Calculated properties

Ba3 Mg7 Zn2 in R3̄m by r2SCAN => nearest-neighbour Mg–Zn distance 2.79 Å, Mg–Mg nearest-neighbor distance 3.22 Å, nearest-neighbour Ba–Mg distance 3.74 Å, nearest-neighbour Ba–Zn distance 3.82 Å
Zr6ON in R32 by r2SCAN => nearest-neighbour Zr–N distance 2.25 Å, nearest-neighbour Zr–O distance 2.27 Å
(C₄H₄N₂)(C₂I₂F₄) in P1̄ by r²SCAN+rVV10 => nearest-neighbour C–H distance 1.08 Å, nearest-neighbour C–N distance 1.33 Å, nearest-neighbour C–F distance 1.35 Å, nearest-neighbour C–I distance 2.18 Å
Fe1 Nb6 V1 in I4/mmm by r2SCAN => nearest-neighbour Nb–Fe distance 2.75 Å, nearest-neighbour Nb–V distance 2.75 Å, Nb–Nb nearest-neighbor distance 2.80 Å
Ag1 Au2 Mg1 Sr1 in I4̄m2 by r2SCAN => Au–Au nearest-neighbor distance 2.79 Å, nearest-neighbour Ag–Au distance 2.81 Å, nearest-neighbour Mg–Au distance 2.81 Å, nearest-neighbour Sr–Au distance 3.28 Å
La2RuIr3Sb4 in P-4m2 by r2SCAN => nearest-neighbour Ir–Sb distance 2.60 Å, nearest-neighbour Ru–Sb distance 2.66 Å, nearest-neighbour La–Sb distance 3.44 Å
Gd1 La4 Se5 in R3̄m by r²SCAN+rVV10 => nearest-neighbour Gd–Se distance 2.92 Å, nearest-neighbour La–Se distance 3.03 Å
C2 Sc4 Sn1 Te1 in P6̄m2 by r2SCAN => nearest-neighbour Sc–C distance 2.32 Å, nearest-neighbour Sc–Te distance 2.97 Å, nearest-neighbour Sc–Sn distance 3.15 Å
C₁₄H₁₄CdN₄S₂ in P2₁/c by r²SCAN+rVV10 => nearest-neighbour C–H distance 1.08 Å, nearest-neighbour C–N distance 1.17 Å, C–C nearest-neighbor distance 1.38 Å, nearest-neighbour C–S distance 1.63 Å, nearest-neighbour Cd–N distance 2.30 Å
Ra2CuV2F12 in P1 by r²SCAN+U => nearest-neighbour Cu–F distance 1.86 Å, nearest-neighbour V–F distance 1.88 Å, nearest-neighbour Ra–F distance 2.79 Å
La3ScIn2 in Cmmm by r2SCAN => nearest-neighbour La–In distance 3.27 Å, La–La nearest-neighbor distance 3.37 Å, nearest-neighbour La–Sc distance 3.40 Å
As1 K1 Na1 Se3 in Cmcm by r²SCAN+rVV10 => nearest-neighbour As–Se distance 2.32 Å, nearest-neighbour Na–Se distance 2.88 Å, nearest-neighbour K–Se distance 3.36 Å